Calculated properties

Q: What does HSE06 give for C on O's site next to F on O's site in α-quartz SiO2 (P3221) (net spin 1 μB at charge 0 and 0 μB at charge -1) (remark: such barriers missed their lab check, and real ones can be far lower)?
A: The classical electron trapping barrier from configuration-coordinate potential energy curves, defect charge 0 before capture is 0.99 eV, the Marcus-theory energy barrier to electron capture, initial charge 0 is 1.01 eV and the Marcus barrier for hole capture in charge state -1 is 2.25 eV.

Q: What does r2SCAN give for Mg on In's site next to P on In's site in zinc-blende InP (F-43m) (charge 0, C1 symmetry, local vibrational mode: the 2nd highest of 12 found about its light atoms) (remark: further local modes may be missing)?
A: The kinetic energy distribution (KED) fraction for the Mg atom in the defect is 0.42, the fraction of the mode's kinetic energy on a P atom 2.51 Å from the defect's Mg atom (larger fraction of 2 such atoms) is 0.26, the kinetic energy fraction of the mode localized on the smaller contributor of the 2 P neighbors at 2.51 Å from the defect Mg is 0.20 and the angular deviation from ⟨110⟩ of the motion of the magnesium atom in the defect is 3 degrees.

Task: estimate the r2SCAN on r2SCAN+rVV10 geometries result for the reaction Si-O + HF → Si-F + H-O of one molecule with one Si-O bond in Na2Si2O5 in non-crystalline form (one bond chosen as representative, 1.64 Å long, coordination 4 O at the attacked Si and 2 Si at the leaving O, angle at that O 130°) (remark: not checked against measurements; a learned potential made the glass; other bonds change too; the search is unsure in glasses with a metal).
Answer: E(pre-reaction complex) − E(empty glass) − E(free molecule) -0.99 eV

Q: What does r2SCAN give for an isolated [0001] nanowire with a diameter of 0.65 nm, made of Ta2N (P-3m1, trigonal) (modeled as a periodic Ta8N4 cell of 12 atoms)?
A: The N_broken/N_bulk for bonds no longer than 2.61 Å in the ideal cut is 33 % and the proportion of under-coordinated atoms in the unrelaxed, as-cut geometry is 75 %.

Q: What does r2SCAN+rVV10 give for the band of the wag of SiH2 bonded to two O (mixed with the Si-O stretch of OH bonded to Si; one mode per cell) at the reacting site after the step O-SiH3* + H2O → O-SiH2(OH)* + H2 (earlier: SiH3(NiPr2) binds at O-H and loses NiPr2 as HNiPr2) on amorphous InGaZnO4 surface carrying 6.9 × 10¹⁴ OH/cm² (computational cell 1.2 nm² in area) (remark: one small patch, and a learned potential made the glass; the product may have lower forms)?
A: The portion of the band attributable to the stated motion is 66 %.

Task: estimate the CCSD(T)//ωB97X-D3(BJ) result for the abstraction Sn(CH3)4(g) + Br(g) → Sn(CH2)(CH3)3(g) + HBr(g).
Answer: ΔrH(298 K) 62.2 kJ mol⁻¹

Task: estimate the r2SCAN-D4//ωB97X-D3(BJ) result for the pre-reaction complex of the gas-phase ligand exchange ScHBr2 + SiH4 → ScH2Br + SiH3Br (singlet state) (remark: not checked against measurements).
Answer: relative enthalpy at 298 K (vs. separated reactants) -39.6 kJ mol⁻¹

Q: What does rev-vdW-DF2 give for the band of the O-H stretch of weakly hydrogen-bonded OH bonded to two Hf (one mode per cell) at the reacting site after the step O-H* + SiMe3(NMe2) → O-SiMe3* + HNMe2 on amorphous HfO2 with 6.7 OH per nm² (1.2 nm² cell) (remark: one small patch, and a learned potential made the glass; the product may have lower forms)?
A: The ⟨d⟩ of the stretching bonds is 0.971 Å.

Task: estimate the HSE06 result for Al on Hf's site near the interface of amorphous HfO2 on amorphous Al2O3 (1.6 Å into the amorphous HfO2 from interface 2, at a site bonded to 7 O, Fermi level at the VBM of amorphous HfO2, against fcc Al and hcp Hf) (remark: one site in one model; includes a wider rearrangement of the stack; not converged with the cell's size; a hybrid's energy for a metal is a doubtful reference; not checked against measurements).
Answer: formation energy of the defect with charge q = -1 4.38 eV

Q: What does HSE06 give for m-phase HfO2 (P21/c) containing strontium at 6.25% and molybdenum at 6.25% of all cations (zero pressure, one Hf28Sr2Mo2O64 SQS) (remark: not checked against measurements)?
A: The theoretical bandgap (counting any defect levels) is 3.5 eV.

Q: What does RPBE//r2SCAN+rVV10 give for the ligand transfer O* + MoF6 → O-MoF5* + F*, which hands F to a top Mg atom (originally bonded to 5 O) on clean MgO(100) (periodic surface cell, 1.41 nm² in area) (remark: not checked against measurements; a higher saddle may lie on the way; a lower path may exist; includes a rearrangement of the surface; its electronic state is in doubt; the path was followed in a higher electronic state)?
A: The barrier height for the reverse reaction is 0.22 eV.

Q: What does CCSD(T)//ωB97X-D3(BJ) give for the gas-phase dissociation Ti(vinyl)4 → Ti(vinyl)3 + C2H3 (remark: not checked against measurements)?
A: The D_0 is 2.75 eV.